Calculated properties

Calculations on a Ga atom (bonded to 4 O; 3.70 Å from the defect) at interstitial H (charge +1; as a hydroxyl; nearest metals In at 2.7 Å, In at 2.7 Å, In at 2.8 Å, Ga at 3.0 Å and Ga at 3.4 Å) in amorphous In-Ga oxide (In:Ga = 1:1) with HSE06 on r2SCAN geometries (remark: such values missed their lab check; a learned potential made the glass) yield a ⁷¹Ga QCC (C_Q) of -18.3 MHz. With PW6B95-D3(BJ) on a saddle from the learned potential OrbMol-v2, we obtain for the gas-phase oxidative addition MoHCp(CO)2 + N2H4 → MoH(NH2)2Cp(CO)2 (remark: not checked against measurements; DFT didn't confirm this saddle) an E$_{el}$(TS) − ΣE_el(isolated reactants) for the singlet path of 100.0 kJ/mol.